Task: estimate the ωB97M(2)//PBE0-D3(BJ) result for the gas-phase reaction Co(dmae)3 → Co(dmae)2 + dmae (dmae: 2-dimethylaminoethoxo) (remark: not checked against measurements; a ground state's spin is unsure).
Answer: bond dissociation enthalpy at 298 K 159.1 kJ/mol

Q: What does transition-state theory on r²SCAN+rVV10 give for the reaction Hf(NEtMe)4 → Hf(NEtMe)3* + NEtMe* (Hf(NEtMe)4 = tetrakis(ethylmethylamido)hafnium) at a full inhibitor layer of ethanol (bound by EtOH → C2H5O* + ½ H2; 4.7 per nm²) on bare Cu(111) (1.48 nm² cell, gas at 10 Pa) (remark: not checked against measurements; from a constrained structure, not a true saddle; the inhibitors move aside, over an unknown barrier; with estimated vibrations)?
A: The log10 of the prefactor of the reaction from the adsorbed state in s⁻¹ (250 °C) is 10.9 and the log10 of the rate constant of the reaction from the adsorbed state in s⁻¹ (250 °C) is 0.1.

Task: estimate the RPBE on r²SCAN+rVV10 geometries result for Ni adatom on a free-standing 1H-MoS₂ monolayer with a V_S2 column vacancy (top and bottom S of the same column missing) (remark: not checked against measurements; the top is a crossing of two electronic states; assumes that the spin changes freely).
Answer: barrier to pass through the sheet from where it lands 2.50 eV

Task: estimate the DFT (r2SCAN) result for Al₀.₇₅Sc₀.₂₅N, layered hexagonal, buckling suppressed by constraint, Y dopant on 8.33% of cation sites (epitaxially strained to the (0001) plane of the wurtzite phase at 0% biaxial strain, single Al₃₂Sc₁₂Y₄N₄₈ SQS) (remark: not checked against measurements).
Answer: lattice constant a 3.287 Å and lattice constant c 4.588 Å

Task: estimate the RPBE on rescaled r²SCAN geometries result for a free-standing 1.11 nm thick (111) film of Ir (space group Fm3̄m, #225) (5 atomic layers thick, top surface covered by an ordered oxygen overlayer at 7.8 atoms nm⁻²) (remark: this method missed its lab check on elements' work functions).
Answer: work function (mean of the top and bottom faces) 5.59 eV

Task: estimate the DD-PBE0 on HSE06 geometries result for a F-for-O substitution neighboring a Ge vacancy in tetragonal GeO₂ (charge -2, spin 1/2, about Cs symmetry, nucleus: Ge with 6 O at 1.74 to 1.97 Å, 1.91 Å from the atom with the most spin).
Answer: quadrupole coupling eQVzz/h of ⁷³Ge 35.7 MHz and net spin on the atom (in its Voronoi cell) -0.008 electrons

Q: What does DFT (PBEsol) give for the W vacancy on Si-terminated W5Si3-type W5Si3(110) (most stable of the surface-atom displacements tried in the original surface cell) (remark: the same calculation in r2SCAN missed its lab check on pure metals' adatoms)?
A: The migration barrier (along [001]) is 2.10 eV and the activation energy of diffusion, formation plus migration (along [001], stoichiometric crystal at 300 °C) is 3.76 eV.

Q: What does PBEsol (partly with r²SCAN force constants) + T-matrix and Boltzmann transport give for a F-for-P substitution in zinc blende InP (1×10²⁰ cm⁻³ defects in the +2 charge state, F displaced from the lattice site on relaxation, without phonon–carrier scattering) (remark: the same calculation in r2SCAN missed its lab check on dopants that give free carriers; the defect's scattering is probably a little low; rough, as an atom is too loosely held to be harmonic)?
A: The mean phonon-defect scattering rate (0.5 THz) is 1.2 ns⁻¹, the mean phonon-defect scattering rate (1 THz) is 130 ns⁻¹, the mean phonon-defect scattering rate (1.5 THz) is 70 ns⁻¹, the mean phonon-defect scattering rate (2 THz) is 68 ns⁻¹ and the mean phonon-defect scattering rate (3 THz) is 95 ns⁻¹.

Q: What does ωB97M-V//ωB97X-D3(BJ) give for electron-induced dipolar dissociation (DD) of an isolated Zn(NCO) molecule into Zn⁺ and [NCO]⁻ (remark: not checked against measurements)?
A: The thermochemical threshold energy at 0 K is 7.83 eV.

Q: What does transition-state theory on r²SCAN+rVV10 give for the reaction O-H* + Ru(tmm)(CO)3 → O-Ru(CO)3(tmm·H)* (Ru(tmm)(CO)3 = tricarbonyl(trimethylenemethane)ruthenium) at a full inhibitor layer of butanethiol (bound by BuSH + OH* → C4H9S* + H2O; 3.1 per nm²), less one molecule per cell, on amorphous Ta₂O₅ with 4.7 OH/nm² (1.27 nm² periodic slab, gas held at 10 Pa) (remark: not checked against measurements; an unconfirmed saddle; one patch of a glass that a learned potential made; the product can fall back, so it assumes a further step that takes 1 s; the slab has a lower form; with estimated vibrations)?
A: The log10 of the net rate per site in s⁻¹, ignoring competing reactions (150 °C) is -4.1, the log10 of the net rate per site in s⁻¹, ignoring competing reactions (250 °C) is -6.1 and the log10 of the net rate per site in s⁻¹, ignoring competing reactions (350 °C) is -7.4.

Q: What does r²SCAN-D4//PBE0-D3(BJ) give for the gas-phase reaction SiH3(nBu) → SiH2 + butane (remark: the same calculation in ωB97M-V missed its lab check)?
A: The activation enthalpy at 298 K (one step) is 272.1 kJ/mol.

Task: estimate the DFT (r2SCAN) result for an O atom (bonded to 2 In and 2 Ga; 3.84 Å from the defect) at interstitial H (charge +1; as a hydroxyl; nearest metals Ga at 2.3 Å, Zn at 2.6 Å, In at 2.8 Å, In at 2.9 Å and In at 3.0 Å) in amorphous InGaZnO₄ (a-InGaZnO₄) (remark: not checked against measurements; a learned potential made the glass; includes a lasting rearrangement of the glass; without the cell's charged background, about 0.2 eV higher per unit of positive charge; with the core hole its sign may differ).
Answer: initial-state O 1s binding-energy shift (relative to its element's mean in the defect-free film) 0.13 eV and initial-state O 1s binding-energy shift (relative to the same atom without the defect) 0.31 eV